Calculations on the aqueous equilibrium [Fe(H2O)6]²⁺ + C2H6O7P2²⁻ ⇌ [Fe(C2H6O7P2)(H2O)4] + 2 H2O (ligand, in any protonation state: 1-hydroxyethane-1,1-diphosphonate) with r2SCAN-D4/SMD//B3LYP-D4 with no outer waters (remark: the same calculation in ωB97M-V/SMD missed its lab check; the method's mean absolute error on like measurements is 8.8 log units) yield a log10 of the binding constant at 25 °C of 14.7.
With r2SCAN-D4/SMD//B3LYP-D4 with 12 explicit outer waters, we obtain for the aqueous equilibrium [Fe(H2O)6]³⁺ + C2H6O2 ⇌ [Fe(C2H6O2)(H2O)4]³⁺ + 2 H2O (ligand, in any protonation state: ethylene glycol) (remark: the same calculation in ωB97M-V/SMD missed its lab check; the method's mean absolute error on like measurements is 1.9 log units) a log10 of the binding constant at 25 °C of 1.5.
With DLPNO-CCSD(T)/CBS//B3LYP-D4 plus ωB97M-V/SMD solvation with no outer waters, we obtain for the aqueous equilibrium [Hf(H2O)8]⁴⁺ + Cl⁻ ⇌ [HfCl(H2O)7]³⁺ + H2O (remark: the same calculation in ωB97M-V/SMD missed its lab check; the method's mean absolute error on like measurements is 9.5 log units) a log10 of the binding constant at 25 °C of 10.2.
With r2SCAN-D4/SMD//B3LYP-D4 with no outer waters, we obtain for the aqueous equilibrium [Co(H2O)6]³⁺ + C2H4NO2⁻ ⇌ [Co(C2H4NO2)(H2O)4]²⁺ + 2 H2O (ligand, in any protonation state: glycinate) (remark: the same calculation in ωB97M-V/SMD missed its lab check; the method's mean absolute error on like measurements is 8.8 log units) a log10 of the binding constant at 25 °C of 32.1.
Calculations on the displacement of 3 H2O from [Hg(H2O)6]²⁺(aq) by C2H7NO(aq) to form [Hg(C2H7NO)(H2O)3]²⁺(aq) (ligand, in any protonation state: ethanolamine) with DLPNO-CCSD(T)/CBS//B3LYP-D4 plus ωB97M-V/SMD solvation with no outer waters (remark: the same calculation in ωB97M-V/SMD missed its lab check; the method's mean absolute error on like measurements is 9.5 log units) yield a log10 of the binding constant at 25 °C of 13.5.
With LC-ωPBE-D3(BJ)/SMD//B3LYP-D4 with no outer waters, we obtain for the aqueous equilibrium [Co(H2O)6]³⁺ + C2H8N2 ⇌ [Co(C2H8N2)(H2O)4]³⁺ + 2 H2O (ligand, in any protonation state: ethylenediamine) (remark: the same calculation in ωB97M-V/SMD missed its lab check; the method's mean absolute error on like measurements is 8.8 log units) a log10 of the binding constant at 25 °C of 32.6.
With LC-ωPBE-D3(BJ)/SMD//B3LYP-D4 with no outer waters, we obtain for the aqueous equilibrium [Cu(H2O)4]⁺ + CO3²⁻ ⇌ [Cu(CO3)(H2O)2]⁻ + 2 H2O (ligand, in any protonation state: carbonate) (remark: the same calculation in ωB97M-V/SMD missed its lab check; the method's mean absolute error on like measurements is 8.8 log units) a log10 of the binding constant at 25 °C of 13.2.
Calculations on the aqueous equilibrium [Cu(H2O)6]²⁺ + C7H3NO4²⁻ ⇌ [Cu(C7H3NO4)(H2O)2] + 4 H2O (ligand, in any protonation state: dipicolinate) with PBE0-D3(BJ)/SMD//B3LYP-D4 with no outer waters (remark: the same calculation in ωB97M-V/SMD missed its lab check; the method's mean absolute error on like measurements is 8.8 log units) yield a log10 of the binding constant at 25 °C of 27.1.
Calculations on the reaction [Ru(H2O)6]²⁺ + C2H2N3⁻ ⇌ [Ru(C2H2N3)(H2O)5]⁺ + H2O in aqueous solution (ligand, in any protonation state: 1,2,4-triazole) with r2SCAN-D4/SMD//B3LYP-D4 with no outer waters (remark: the same calculation in ωB97M-V/SMD missed its lab check; the method's mean absolute error on like measurements is 8.8 log units) yield a log10 of the binding constant at 25 °C of 19.0.
With ωB97M-V/SMD//B3LYP-D4 with 12 explicit outer waters, we obtain for the aqueous equilibrium [GaF(H2O)5]²⁺ + F⁻ ⇌ [GaF2(H2O)4]⁺ + H2O (remark: this method missed its lab check; the method's mean absolute error on like measurements is 1.8 log units) a log10 of the binding constant at 25 °C of 1.8 and a standard Gibbs energy of reaction at 25 °C of -10.2 kJ/mol.
With ωB97M-V/SMD//B3LYP-D4 with no outer waters, we obtain for the aqueous equilibrium [Co(C3H4N2)(H2O)5]²⁺ + C3H4N2 ⇌ [Co(C3H4N2)2(H2O)4]²⁺ + H2O (ligand, in any protonation state: pyrazole) (remark: this method missed its lab check; the method's mean absolute error on like measurements is 8.1 log units) a log10 of the binding constant at 25 °C of 1.5 and a standard Gibbs energy of reaction at 25 °C of -8.5 kJ/mol.
Calculations on the aqueous equilibrium [Au(H2O)2]⁺ + C3H2O4²⁻ ⇌ [Au(C3H3O4)(OH)]⁻ + H2O (ligand, in any protonation state: malonate) with ωB97M-V/SMD//B3LYP-D4 with 12 explicit outer waters (remark: this method missed its lab check; the method's mean absolute error on like measurements is 1.8 log units) yield a log10 of the binding constant at 25 °C of 1.2 and a standard Gibbs energy of reaction at 25 °C of -6.8 kJ/mol.
Calculations on the reaction [Co(H2O)6]²⁺ + C3H3N2⁻ ⇌ [Co(C3H4N2)(OH)(H2O)4]⁺ + H2O in aqueous solution (ligand, in any protonation state: imidazole) with PBE0-D3(BJ)/SMD//B3LYP-D4 with 12 explicit outer waters (remark: the same calculation in ωB97M-V/SMD missed its lab check; the method's mean absolute error on like measurements is 2.2 log units) yield a log10 of the binding constant at 25 °C of 10.3.
With PBE0-D3(BJ)/SMD//B3LYP-D4 with 12 explicit outer waters, we obtain for the aqueous equilibrium [Al(C2H5NO2)(OH)(H2O)4]²⁺ + C2H4NO2⁻ ⇌ [Al(C2H4NO2)2(H2O)2]⁺ + 3 H2O (ligand, in any protonation state: glycinate) (remark: the same calculation in ωB97M-V/SMD missed its lab check; the method's mean absolute error on like measurements is 2.2 log units) a log10 of the binding constant at 25 °C of 10.0.
With ωB97M-V/SMD//B3LYP-D4 with no outer waters, we obtain for the reaction [Zn(H2O)6]²⁺ + C2H2N3⁻ ⇌ [Zn(C2H2N3)(H2O)5]⁺ + H2O in aqueous solution (ligand, in any protonation state: 1,2,3-triazole) (remark: this method missed its lab check; the method's mean absolute error on like measurements is 8.1 log units) a log10 of the binding constant at 25 °C of 8.7 and a standard Gibbs energy of reaction at 25 °C of -49.4 kJ/mol.
With ωB97M-V/C-PCM//B3LYP-D4 with no outer waters, we obtain for the aqueous equilibrium [Ni(H2O)6]²⁺ + C7H4O3²⁻ ⇌ [Ni(C7H4O3)(H2O)4] + 2 H2O (ligand, in any protonation state: salicylate) (remark: the same calculation in ωB97M-V/SMD missed its lab check) a log10 of the binding constant at 25 °C of 27.6.